Computed values

| compound | system | theory | remark | result |
|---|---|---|---|---|
| InGaZnO4 in the amorphous phase | Zn atom (with a share of the trapped electrons; neighbours O at 2.00, 2.02 and 2.05 Å; nearest metal Zn at 2.51 Å; 1.75 Å from the defect) at an O vacancy (charge 0; the missing O was bonded to 1 Ga and 3 Zn; nearest metals Zn at 1.7 Å, Zn at 1.8 Å, Ga at 1.8 Å, Zn at 2.6 Å and In at 3.4 Å) | HSE06 on r2SCAN geometries | such values missed their lab check; a learned potential made the glass | ⁶⁷Zn NMR quadrupolar coupling parameter C_Q -14.0 MHz; quadrupolar asymmetry 0.67 |
| w-AlN:Y with Y at 33.3% of cation sites | (0001) film at +1% biaxial strain, one quasi-random Al32Y16N48 cell | r2SCAN | not checked against measurements | v_L along c at constant D 7.95 km/s |
| gas-phase dissociative electron attachment e⁻ + ZrF4(OMe2) → ZrF3(OMe2) + F⁻ | - | r2SCAN-D4//ωB97X-D3(BJ) | not checked against measurements | thermochemical reaction threshold ΔE(0 K) 3.47 eV |
| Ta(N(CH3)2)5 adsorbed on a (110)-oriented, aluminum-terminated Al3Ta substrate | - | rev-vdW-DF2 | - | largest Ta-N bond length inside the adsorbate 2.06 Å; largest C-N bond length inside the adsorbate 1.46 Å |
| a 2-atom Ti cluster on Al(111) | lowest flat-lying form | r2SCAN+rVV10 | - | smallest Ti-Ti separation within the cluster 2.35 Å; minimum distance to surface Al atoms 2.56 Å; cluster-projected net spin moment, Hirshfeld scheme 2.0 μB; E_adh, frozen free-cluster reference (positive = bound) 5.37 eV |
| gas-phase ion-pair formation e⁻ + TeMe(CF3) → TeMe⁺ + CF3⁻ + e⁻ | - | ωB97M-V//ωB97X-D3(BJ) | not checked against measurements | thermochemical reaction threshold ΔE(0 K) 8.80 eV |
| thermal ALD of Ir on Ir(111) from IrCl(CO)3, then chd | doses: 10 Pa for 2 s then 100 Pa for 10 s, with 5 s purges, chd: 1,3-cyclohexadiene | a mean-field microkinetic model on rev-vdW-DF2 (worse than guessing on published processes) | this model missed its lab check; the model has no sink for the precursor's carbon, so any that stays limits growth; no growth of Ir; that may be false, as this functional puts deposition too far uphill | net growth per cycle (GPC) of Ir at 200 °C 0.077 atoms/nm² |
| interstitially incorporated Ru in amorphous La2O3 | charge 0, mean over cells' lowest sites | r2SCAN | not checked against measurements; a learned potential made the glass; the glass settled further in some cells | heat of solution relative to bulk Ru 2.16 eV; solution energy with a gas-phase Ru atom as reference -4.11 eV |